First-principles data

- InAlO3 (R-3c, #167): GGA-PBEsol elastic stiffness coefficient c13 95.45 GPa, elastic stiffness coefficient c33 304.3 GPa, elastic stiffness coefficient c44 93.04 GPa, Poisson's ratio (Voigt–Reuss–Hill average) 0.328, longitudinal sound velocity vl (polycrystalline) 6.865 km/s, isotropic aggregate VS 3.471 km/s
- K3BrI2 (P4/mmm): GGA-PBEsol elastic stiffness coefficient c13 4.70 GPa, elastic stiffness coefficient c33 37.58 GPa, elastic stiffness coefficient c44 3.07 GPa
- ZrSn3S8 (R-3m): GGA-PBE elastic stiffness coefficient c13 17.02 GPa, elastic stiffness coefficient c33 74.77 GPa, elastic stiffness coefficient c44 19.88 GPa, Poisson's ratio (Voigt–Reuss–Hill average) 0.243, longitudinal sound velocity vl (polycrystalline) 4.089 km/s, isotropic aggregate VS 2.382 km/s
- ScGa2AlO6 (R3, #146): LDA elastic stiffness coefficient c13 139.8 GPa, elastic stiffness coefficient c33 348.8 GPa, elastic stiffness coefficient c44 97.00 GPa, Poisson's ratio (Voigt–Reuss–Hill average) 0.305, longitudinal sound velocity vl (polycrystalline) 8.270 km/s, isotropic aggregate VS 4.378 km/s
- TaNbC2 (P-3m1): GGA-PBE elastic stiffness coefficient c13 182.8 GPa, elastic stiffness coefficient c33 640.0 GPa, elastic stiffness coefficient c44 136.2 GPa, Poisson's ratio (Voigt–Reuss–Hill average) 0.261, longitudinal sound velocity vl (polycrystalline) 7.001 km/s, isotropic aggregate VS 3.982 km/s
- MoSeTe (P-6m2, #187): rVV10 elastic stiffness coefficient c13 14.51 GPa, elastic stiffness coefficient c33 53.27 GPa, elastic stiffness coefficient c44 15.07 GPa, Poisson's ratio (Voigt–Reuss–Hill average) 0.236
- Mg4SeTe3 (P-4m2): GGA-PBEsol elastic stiffness coefficient c13 34.12 GPa, elastic stiffness coefficient c33 46.26 GPa, elastic stiffness coefficient c44 17.26 GPa, Poisson's ratio (Voigt–Reuss–Hill average) 0.357, longitudinal sound velocity vl (polycrystalline) 3.870 km/s, isotropic aggregate VS 1.822 km/s
- NbSSe (R3m, #160): GFN1-xTB (tight binding) elastic stiffness coefficient c13 43.15 GPa, elastic stiffness coefficient c33 215.8 GPa, elastic stiffness coefficient c44 17.63 GPa, Poisson's ratio (Voigt–Reuss–Hill average) 0.334
- Ni2CN (P4/mmm, #123): GGA-PBE elastic stiffness coefficient c13 208.1 GPa, elastic stiffness coefficient c33 286.3 GPa, elastic stiffness coefficient c44 60.14 GPa, Poisson's ratio (Voigt–Reuss–Hill average) 0.385, longitudinal sound velocity vl (polycrystalline) 6.884 km/s, isotropic aggregate VS 2.976 km/s
- VTiC2 (P4/mmm, #123): GGA-PBEsol elastic stiffness coefficient c13 120.2 GPa, elastic stiffness coefficient c33 656.5 GPa, elastic stiffness coefficient c44 191.7 GPa, Poisson's ratio (Voigt–Reuss–Hill average) 0.206, longitudinal sound velocity vl (polycrystalline) 10.29 km/s, isotropic aggregate VS 6.259 km/s
- tungsten mononitride (WN) (P63mc, #186): rev-vdW-DF2 elastic stiffness coefficient c13 241.7 GPa, elastic stiffness coefficient c33 671.1 GPa, elastic stiffness coefficient c44 60.45 GPa, Poisson's ratio (Voigt–Reuss–Hill average) 0.388, longitudinal sound velocity vl (polycrystalline) 5.390 km/s, isotropic aggregate VS 2.308 km/s
- Y2OTe2 (P-6m2, #187): GGA-PBE elastic stiffness coefficient c13 18.92 GPa, elastic stiffness coefficient c33 163.0 GPa, elastic stiffness coefficient c44 9.38 GPa, Poisson's ratio (Voigt–Reuss–Hill average) 0.340, longitudinal sound velocity vl (polycrystalline) 4.035 km/s, isotropic aggregate VS 1.985 km/s